Simulation summary

Q: What does RPBE give for intergranular diffusion of Pb along the Σ5 (310)[001] symmetrical tilt boundary in fcc Rh (remark: the same calculation in r2SCAN missed its lab check; may depend on the cell's width)?
A: The activation energy difference relative to bulk diffusion, along the easiest direction is -1.01 eV and the minimum Qgb plus segregation energy, relative to lattice diffusion is -2.04 eV.

Q: What does HSE06 ΔSCF on r2SCAN geometries give for the complex formed by hafnium incorporated on the aluminum sublattice and zirconium incorporated on the aluminum sublattice (HfAl–ZrAl) in sapphire (Al2O3) (charge 0, atom: Zr with 6 O at 2.08 to 2.19 Å and 1 Hf at 2.60 Å, part of the defect) (remark: such values missed their lab check, which had only other elements; less sure, as charge may have moved towards the hole)?
A: The Zr 3d core-level binding energy shift relative to substitutional Zr on the Al site in charge state +1 is -3.79 eV.

Task: estimate the HSE06 result for near-interface V_Ga, fully strained (pseudomorphic) Al0.25Ga0.75N on GaN(0001) (interface 1 (Ga-polar (0001) GaN vs Al0.25Ga0.75N), 1.6 Å into Al0.25Ga0.75N, 4 N nearest neighbours) (remark: one site in one model; a metastable level; the defect moves or rebonds away from this site; a broken-symmetry spin state; this method missed its lab check).
Answer: Fermi level position above the GaN VBM where the stable charge state changes between +2 and +1 0.86 eV, depth of the (+2/+1) level below the GaN conduction band minimum 2.35 eV, Fermi level position above the Al0.25Ga0.75N VBM where the stable charge state changes between +2 and +1 1.06 eV and depth of the (+2/+1) level below the Al0.25Ga0.75N conduction band minimum 2.66 eV

Task: estimate the rev-vdW-DF2 result for the band of the S-H stretch of weakly hydrogen-bonded SH2 bonded to Zn (the 3rd highest in wavenumber of 4 such; one mode per cell) on zincblende ZnS(110) surface with one H2S adsorbed per surface Zn atom and 1/3 of the molecules dissociated to SH + H (cell covering 1.2 square nanometres).
Answer: bond length averaged over the stretching bonds 1.385 Å